Compound & Space group & Case & Method & Remark & Result \\
\hline
Rh$_5$Bi$_8$ & P-1, No. 2 & - & r2SCAN+rVV10 & - & formation energy -0.2 eV atom⁻¹ \\
MgAl2GeP4 & Pmn21 & - & derived from HSE06, and from the study of doping limits (r2SCAN, against HSE06's band edges) & - & energy span from the hole-doping limit to the electron-doping limit 0.71 eV \\
Rb2MgO2 & P42/mbc & (110) surface & HSE06, as a correction to r2SCAN & the crystal distorts in a learned potential & EA (HSE06) 0.24 eV; HSE06 E$_{vac}$ − E$_{VBM}$ at the most stable surface 2.85 eV \\
chalcopyrite GaAlAs2 & I-42d & - & r²SCAN & - & calculated smallest direct band-gap energy E$_g$,dir 1.80 eV \\
BaSr2Cu2Sc2O5Se2 & I4/mmm & - & r²SCAN & - & formation energy -2.7 eV atom⁻¹ \\
MgTiN$_2$ & Pnma, No. 62 & (010) surface plane & RPBE & - & RPBE-calculated carbon adsorption energy ΔE_C* 3.48 eV \\
Ti$_{20}$S$_{21}$ & Pmm2, No. 25 & - & r2SCAN+rVV10 & - & formation energy -1.7 eV atom⁻¹ \\
iron microcline (KFeSi$_3$O$_8$) & - & - & r2SCANh & - & calculated E$_g$ 4.4 eV \\
Co$_2$GeO$_6$ & P4$_2$/mnm, No. 136 & - & r²SCAN & - & magnetization M 0.2 μB per atom \\
Na$_2$Ti$_3$Te$_2$ & I4/mmm, No. 139 & - & r2SCAN+rVV10 & - & V/N 24 Å³ per atom \\
SrAg$_2$SiTe$_4$ & I-42m, No. 121 & - & r²SCAN & - & formation energy -0.6 eV atom⁻¹ \\
NaReN$_2$ & P6$_3$/mmc, No. 194 & - & r²SCAN & - & minimum swap energy ΔE$_{swap}$ over pairs of unlike atoms 11.17 eV \\
ScPt7 & Fm-3m & - & GGA-PBEsol & - & bulk modulus B$_0$ 254 GPa \\
Mg$_2$CdS$_3$ & Cmc2$_1$, No. 36 & - & r2SCAN+rVV10 & - & magnetization M 0.0 μB per atom \\
LaIrO$_3$ & Pnma, No. 62 & (001) surface plane & r²SCAN & - & surface energy 1.6 J m⁻² \\
K$_{16}$Cd$_8$OTe$_{15}$ & P-1, No. 2 & - & r2SCAN+rVV10 & - & calculated density 3.96 g/cm3; energy relative to the most stable decomposition products 16 meV atom⁻¹; cohesive energy per atom 2.69 eV atom⁻¹ \\
Ni3AuN & Cmcm & - & r²SCAN & - & bulk modulus B$_0$ 183 GPa \\
K$_2$SbAsF$_{10}$ & P-1, No. 2 & - & r2SCAN+rVV10 & - & bulk modulus B$_0$ 21 GPa \\
Nb$_3$GeC$_2$ & P6$_3$/mmc, No. 194 & - & r²SCAN & - & elastic shear modulus 105 GPa; Young's modulus 272 GPa \\
Rb2SeS4 & C2 & (001) surface & r2SCAN+rVV10 & - & semilocal ionisation potential IP = E$_{vac}$ − E$_V$ 5.11 eV; electron affinity (semilocal DFT) 3.49 eV \\
AgCuSnTe$_3$ & P2$_1$/m, No. 11 & - & r2SCAN+rVV10 & - & bulk modulus B$_0$ 41 GPa \\
Hf$_5$Hg$_2$B$_8$ & P-3m1, No. 164 & - & r²SCAN & - & calculated density 12.60 g/cm3; cohesive energy per atom 6.35 eV atom⁻¹; DOS at the Fermi level 0.113 per eV per atom \\
Ca$_{18}$Ac$_9$P$_8$NBr$_{36}$ & P3m1, No. 156 & - & r²SCAN & - & elastic shear modulus 8 GPa; Young's modulus 21 GPa \\
Ta4Ni4In3Ga & P-43m & - & GGA-PBEsol & - & bulk modulus B$_0$ 167 GPa \\
La$_3$GeTe$_2$ & P-3m1, No. 164 & - & r2SCAN+D4 & - & bulk modulus B$_0$ 57 GPa \\
Ti3Tc3Co & Cmcm & dilute Cu solute & r²SCAN & - & dissolution energy of copper 0.61 eV; Cu solution enthalpy at saturation 0.61 eV; Cu-induced volume change per dopant atom -4.9 Å^3; enthalpy of solution at saturation relative to that from the pure element 0.00 eV \\
NaPb$_{14}$GdTe$_{24}$ & P1, No. 1 & - & r2SCAN+rVV10 & - & calculated E$_g$ 0.6 eV \\
ordered Cs$_2$In$_{1.5}$Al$_{0.5}$SiP$_4$ & P222, No. 16 & - & r2SCAN+rVV10 & - & bulk modulus B$_0$ 26 GPa \\
Mg2ZnO3 & P21/m & - & r2SCAN+rVV10 & - & V/N 9 Å³ per atom \\
BaLaScOsSiO3 & P4/nmm & - & r²SCAN & - & magnetization M 0.0 μB per atom \\
K$_2$Pd$_6$Si & Fm-3m, No. 225 & - & r²SCAN & - & formation energy -0.2 eV atom⁻¹ \\
AlNbTe$_2$ & P-3m1, No. 164 & (10-12) surface plane & GGA-PBEsol & perhaps lowered by a distortion & surface energy 0.3 J m⁻² \\